{"formula": "La2NiIn8", "sg": "P4/mmm, #123", "xc": "r²SCAN", "spectral width of the hyperbolic regime [eV]": 0.00, "average interband dielectric loss factor ε″ over the 800–2500 nm band": 44}